HSE06 on r²SCAN geometries gives an O atom (bonded to 1 In and 3 Zn; 3.41 Å from the defect) at interstitial H (charge +1; as a hydroxyl; nearest metals Zn at 2.4 Å, Zn at 2.6 Å, Zn at 2.6 Å, Zn at 2.8 Å and Zn at 2.9 Å) in a-In-Zn-O (cation ratio In:Zn = 1:5) (remark: such values missed their lab check; a learned potential made the glass; includes a lasting rearrangement of the glass) a quadrupole coupling C_Q of ¹⁷O of 2.04 MHz.
r²SCAN+rVV10 predicts that a single Fe adatom on Zn(0001) (remark: this method missed its lab check on barriers) has a hopping diffusion barrier in the easiest direction of 0.051 eV.
rev-vdW-DF2 gives the dissociation of adsorbed SiHCl₃ into adsorbed SiCl₃ and H on PF₃-precovered Co/Si-terminated CoSi(100) (4.3 PF₃/nm²) (in-plane cell area 1.17 nm²) a Si-H distance in the transition state (breaking bond) of 2.21 Å, a magnitude of the transition state's imaginary frequency (rigid slab) of 333 cm-1, a net Bader charge on the adsorbate in the transition state of -0.19 e and a zero-point correction to the forward barrier of -0.08 eV.
DD-r²SCAN gives the Al-vacancy pair (Al_Hf–V_O) in monoclinic HfO₂ (O site type: 3 × Hf at mean 2.08 Å, spin polarization 1 μB at q = 0 and 0 μB at q = -1, metastable minimum used for q = -1) (remark: such barriers missed their lab check, and real ones can be far lower) a classical capture barrier from the configuration-coordinate curves (electron capture at charge 0) of 0.02 eV and a Marcus capture barrier (electron capture at charge 0) of 0.01 eV.
r2SCAN meta-GGA gives Sc substituting for Sn in rutile SnO₂ (lowest-energy configuration for each charge state) (remark: not checked against measurements) a relaxation volume (charge -1, Fermi level at the valence band top) of 2.4 Å³, a relaxation volume (charge -1, Fermi level at the conduction band bottom) of -6.2 Å³, a slope of the formation energy with tensile biaxial strain in the (001) plane (charge -1, Fermi level at the valence band top) of -44 meV/% and a slope of the formation energy with tensile strain under uniaxial stress along [100] (charge -1, Fermi level at the valence band top) of -9 meV/%.
RPBE on r²SCAN geometries predicts that dissolved Pt in titanium silicide (TiSi₂) (Cmcm) (rich limits from the elemental reference phases or the onset of spontaneous vacancy formation, neglecting secondary compound phases) (remark: not checked against measurements) has an equilibrium activation energy of diffusion as an interstitial, from its most stable site (Ti-rich) of 5.25 eV and an equilibrium activation energy of diffusion as an interstitial, from its most stable site (Si-rich) of 4.56 eV.
harmonic transition-state theory on RPBE//rev-vdW-DF2 predicts that O*-assisted removal of acac from adsorbed Rh(acac) on Rh(100), leaving Rh* and adsorbed CH₃C(O)₂CHC(CH₃)O (acac: acetylacetonate) has a log10 of the forward rate constant in s⁻¹ (200 °C, per site at unit coverages) of -3.1, a log10 of the forward rate constant in s⁻¹ (300 °C, per site at unit coverages) of -0.4, a log10 of the forward rate constant in s⁻¹ (400 °C, per site at unit coverages) of 1.5 and a log10 of the backward rate constant in s⁻¹ (300 °C, per site at unit coverages) of 5.9.
harmonic transition-state theory on optB88-vdW//rev-vdW-DF2 gives CH₃OH(ads) → CH₂OH(ads) + H(ads) on Mo(110) at an O precoverage of 10.7 nm⁻² (in-plane cell area 1.12 nm²) (remark: the same calculation in rev-vdW-DF2 missed its lab check on clean surfaces' barriers; the layer rearranges into a lower form than its reference; the layer has a lower arrangement that the search missed) a log10 of the backward rate constant in s⁻¹ (300 °C, per site at unit coverages) of 4.1.